* CF₃CHO* → CF₃CO* + H* on Rh(100): r2SCAN+rVV10//rev-vdW-DF2 (remark: the same calculation in rev-vdW-DF2 missed its lab check) activation barrier relative to the adsorbed reactant 0.08 eV, transition-state energy relative to the gas-phase reactant -1.85 eV
* reaction Ir(cod)(Cp)* → Ir(Cp)* + cod* on Ir(211), cod: 1,5-cyclooctadiene: r2SCAN+rVV10//rev-vdW-DF2 (remark: the same calculation in rev-vdW-DF2 missed its lab check; an adsorbate's ring lies on the surface, and has nearly left its metal; the barrier may be far too high, as the path may not begin at the reactant's lowest pose; only an estimate, as no saddle converged) activation barrier relative to the adsorbed reactant 5.01 eV
* the reaction Co(CH2CHCH2)(CO)3* → Co(CH2CHCH2)(CO)2* + CO* on Si-terminated CoSi2(111) precovered with 6.1 CH2CHCH2 per nm², 1.49 nm² cell: optB88-vdW//rev-vdW-DF2 (remark: the same calculation in rev-vdW-DF2 missed its lab check on clean surfaces' barriers; the surface itself rearranges; a lower path may have been missed) activation barrier relative to the adsorbed reactant 1.25 eV, transition-state energy relative to the gas-phase reactant 0.59 eV
* elementary step N₂O* → NO* + N* on (CH₃)₃CN-covered Mo(110) with 2.9 preadsorbed (CH₃)₃CN per nm², supercell area of 1.75 nm²: RPBE//rev-vdW-DF2 (remark: an adsorbed state may be short-lived; it may split as it lands) activation barrier relative to the adsorbed reactant 0.02 eV
* reaction AlCpI* → AlI* + (Cp)* on Al/Cu-terminated θ-CuAl2(101): RPBE//rev-vdW-DF2 activation barrier relative to the adsorbed reactant 0.13 eV
* AlHCl₂* dissociation to AlCl₂* + H* on the RuAl(110) surface exposing both Al and Ru: optB88-vdW//rev-vdW-DF2 (remark: the same calculation in rev-vdW-DF2 missed its lab check; the top lies below the separated reactants or products) activation barrier relative to the adsorbed reactant 0.05 eV, transition-state energy relative to the gas-phase reactant -2.78 eV
* reaction Ni(Me-amd)2* → Ni(Me-amd)* + Me-amd* on Al/Ni-terminated NiAl(110) precovered with 2.4 Me-amd per nm², 1.64 nm² cell, Me-amd: N,N'-dimethylacetamidinate: optB88-vdW//rev-vdW-DF2 (remark: the same calculation in rev-vdW-DF2 missed its lab check on clean surfaces' barriers; an adsorbed state may be short-lived; the barrier may be far too high, as the path may not begin at the reactant's lowest pose; the saddle has no imaginary mode on a rigid slab) activation barrier relative to the adsorbed reactant 0.55 eV
* reaction Ru(cymene)(tmm)* → Ru(cymene)* + tmm* on Ru(0001) precovered with 5.0 H per nm², 1.59 nm² cell, cymene: p-cymene, tmm: trimethylenemethane: optB88-vdW//rev-vdW-DF2 (remark: the same calculation in rev-vdW-DF2 missed its lab check on clean surfaces' barriers; the search may have missed a lower arrangement of the layer; DFT didn't follow the whole path) activation barrier relative to the adsorbed reactant 0.86 eV
* SiH₃N(CH₃)₂(ads) → N(CH₃)₂(ads) + SiH₃(ads) on NbSi₂(10-12) (Si termination, F precoverage 16.3 nm⁻²), supercell area of 1.53 nm²: rev-vdW-DF2 (remark: this method missed its lab check on clean surfaces' barriers; the surface itself rearranges; it may split as it lands; the layer has a lower arrangement that the search missed; a structure isn't fully relaxed; the layer rearranges into a higher form than its reference, and a lower one may exist; may include a further rebuilding of the surface; the barrier may be too low, as DFT didn't follow the whole path) activation barrier relative to the adsorbed reactant 2.34 eV
* the reaction MoH2(cyclo[CCHCHCHCH])(Cp)* → MoH2(Cp)* + cyclo[CCHCHCHCH]* on Si-terminated hexagonal MoSi2(10-11): rev-vdW-DF2 (remark: this method missed its lab check) activation barrier relative to the adsorbed reactant 0.29 eV
* the reaction CH2C* → CHC* + H* on Al-terminated D023-ZrAl3(110): rev-vdW-DF2 (remark: this method missed its lab check) activation barrier relative to the adsorbed reactant 1.20 eV
* reaction Ta((CH3)3CN)* → Ta* + (CH3)3CN* on Al-terminated Al3Ta(110) precovered with 17.2 Al per nm², supercell area of 1.4 nm²: optB88-vdW//rev-vdW-DF2 (remark: the same calculation in rev-vdW-DF2 missed its lab check on clean surfaces' barriers; the surface itself rearranges; the layer rearranges into a higher form than its reference, and a lower one may exist; an adsorbed state may be short-lived; the barrier may be far too high, as the path may not begin at the reactant's lowest pose; a lower path, on which other bonds change too, may exist; only an estimate, as no saddle converged) activation barrier relative to the adsorbed reactant 2.63 eV